1. Th transport along the coincidence interface of Ir(111) with α-Al$_{2}$O$_{3}$(0001), Al-terminated, domain-matched at 3:1 surface unit cells, 30° twist, Al$_{2}$O$_{3}$ carrying strains of -1.1% and -1.1%: RPBE (remark: the same calculation in r2SCAN missed its lab check; an idealized interface; the cell's two interfaces act on each other across the thin layer) substitutional thorium energy relative to the most stable thorium state there 0.73 eV, energy of the Th–vacancy complex on Ir sites above the most stable Th configuration there 0.00 eV
2. Th diffusion along the Σ9 (114)[1-10] symmetric tilt grain boundary in fcc Ir: PBEsol (remark: the same calculation in r2SCAN missed its lab check) substitutional thorium energy relative to the most stable thorium state there 0.00 eV, energy of the Th–vacancy complex on Ir sites above the most stable Th configuration there 0.25 eV